## a 3-atom Co cluster on bare MgO(100), lowest form found, unreacted with the surface
PBEsol results
remark: the same calculation in r2SCAN+rVV10 missed its lab check; a cluster changed between flat and heaped in this method; the flat form isn't level
binding energy per atom relative to isolated adatoms (positive = bound): 1.53 eV
dissociation energy for loss of one atom as an isolated adatom: 2.36 eV
ΔE per atom relative to bulk metal: 2.73 eV
per-atom atomization energy of the supported cluster, to free atoms and the bare surface: 3.09 eV

## cleavage of the Si–N bond of the silicon nitride cluster model SiF$_{3}$-N(SiH$_{3}$)$_{2}$ by H$_{3}$PO$_{4}$ in aqueous solution, 3 further explicit waters, etchant at 1 mol/L, associative path
ωB97M-V/SMD//B3LYP-D4 results
remark: this method missed its lab check; the change with temperature is unreliable; ωB97M-V's Si-N barriers are far below those from measured etch rates
Δ‡G at 80 °C (greatest increase from the reactants or any preceding local minimum): 56.3 kJ/mol
log₁₀(k$_{TST}$/s⁻¹) per bond (80 °C, [etchant] = 1 M): 4.5
Δ‡G at 160 °C (greatest increase from the reactants or any preceding local minimum): 74.2 kJ/mol
log₁₀(k$_{TST}$/s⁻¹) per bond (160 °C, [etchant] = 1 M): 4.0

## Si, substitutional Ca atom
r2SCAN results
number of unpaired electrons in the +2 charge state: 0.0
number of unpaired electrons in the +1 charge state: 1
number of unpaired electrons in the 0 charge state: 0.0
number of unpaired electrons in the -1 charge state: 1
number of unpaired electrons in the -2 charge state: 0.0
μ_Ca in the PAW sphere at defect charge state q = +1: 0.06 Bohr magnetons

## gas-phase dissociative ionization e⁻ + Ru(tBu-dad) → Ru + tBu-dad⁺ + 2 e⁻, tBu-dad: 1,4-di-tert-butyl-1,4-diazabutadiene
PBE0-D3(BJ)//ωB97X-D3(BJ) results
remark: not checked against measurements; a ground state's spin is unsure; an atom's spin-orbit lowering may be too small
thermochemical reaction threshold ΔE(0 K): 10.52 eV

## Fe(CO)$_{3}$⁻ + Br dissociation channel of electron attachment to an isolated FeBr(CO)$_{3}$ molecule
ωB97M-V//ωB97X-D3(BJ) results
remark: not checked against measurements; a ground state's spin is unsure
thermochemical reaction threshold ΔE(0 K): 1.71 eV

## AlN, Ga-on-Al substitution, neutral, 1e20 defects/cm³, 300 K, relaxation-time approximation
r²SCAN + T-matrix and Boltzmann transport results
remark: this method missed its lab check
phonon frequency at 50% cumulative lattice thermal conductivity: 3.5 THz
phonon mean free path (MFP) at which cumulative κ reaches 50% of the total: 440 nm

## ordered Hf$_{0.5}$Zr$_{0.5}$O$_{2}$ (Pc, monoclinic), O vacancy adjacent to a C-on-O substitution, polar orthorhombic phase, Hf and Zr in alternate (001) planes, charge 0, on the O site with 2 Zr at 2.03 to 2.16 Å and 1 Hf at 2.13 Å and the O site with 2 Zr at 2.04 to 2.16 Å and 1 Hf at 2.13 Å, atom: Zr with 1 C at 2.11 Å and 5 O at 2.12 to 2.22 Å, 2.1 Å from the defect
r²SCAN ΔSCF results
remark: such values missed their lab check, which had only other elements
Zr 3d core-level shift (CLS) referenced to the ideal bulk crystal: -0.97 eV
Zr 3d BE shift due to initial-state effects, relative to the perfect lattice: -0.55 eV
final-state term of the Zr 3d CLS (referenced to the defect-free bulk): -0.42 eV

## the gas-phase dissociative electron attachment e⁻ + AlBr2I → AlBr2⁻ + I
r²SCAN-D4//ωB97X-D3(BJ) results
remark: not checked against measurements
thermochemical reaction threshold ΔE(0 K): 1.07 eV

## zinc-blende Ge$_{0.5}$Si$_{0.5}$ (F$\bar{4}$3m, cubic), Nb-on-Si substitution
DD-RSH-CAM results
remark: less sure for a partly filled d or f shell; a charge may not be stable
E(1+/0) - E$_{VBM}$: 0.06 eV
E$_{CBM}$ - E(1+/0): 0.95 eV

## surface reaction Ru(CH$_{2}$CHCHCH$_{2}$)* + O* ⟶ Ru(CH$_{2}$CHCHCH)* + OH* on the Ru(10$\bar{1}$1) slab
harmonic transition-state theory on rev-vdW-DF2 results
remark: this method missed its lab check on barriers
200 °C forward rate constant per site at unit coverages, log10(k/s⁻¹): -0.1
300 °C forward rate constant per site at unit coverages, log10(k/s⁻¹): 2.2
400 °C forward rate constant per site at unit coverages, log10(k/s⁻¹): 3.8
log10 of the reverse rate constant in s⁻¹ at 300 °C, per site at unit coverages: 3.9

## amorphous In-Ga-Zn oxide (In:Ga:Zn = 1:3:6), O atom (bonded to 2 Ga and 2 Zn at 1.89 to 2.15 Å), defect-free, quenched sample 1
LAK on r²SCAN geometries results
remark: such values missed their lab check; a learned potential made the glass
¹⁷O quadrupole coupling C_Q (eQV_zz/h): -1.90 MHz

## In-Lu co-doped wurtzite AlN with 4.17% In and 4.17% Lu on the cation sites, stress-free, one quasi-random Al44In2Lu2N48 cell, single domain
r2SCAN results
remark: the same calculation in r2SCAN+rVV10 missed its lab check
piezo coefficient d33: 5.8 pm/V
piezo coefficient d31: -2.4 pm/V
piezo coefficient d15: -2.7 pm/V
d33,f piezo coefficient of a clamped thin film (c-axis direction): 4.32 pm/V